First-principles data

A $\mathrm{Cr_{Al}}$ center in InAl$_{3}$P$_{4}$ (space group P-43m, #215) (an ordered alloy) was studied in r²SCAN, where its Bader charge of the Cr atom (defect charge +1) equals 1.14 e, its Bader charge of the Cr atom (defect charge 0) equals 1.12 e, its Bader charge of the Cr atom (defect charge -1) equals 1.02 e and its Bader charge of the Cr atom (defect charge -2) equals 0.83 e.